Computed values

| Compound | Functional | Bader charge on the adsorbate (net) [e] | Work function change upon adsorption at one adsorbate per 1.12 nm² [eV] | Highest unscaled harmonic adsorbate frequency ω_max [cm⁻¹] |
|---|---|---|---|---|
| CCCHCHCC adsorbed on the Mo(110) surface | rev-vdW-DF2 | -2.53 | -0.19 | 3053 |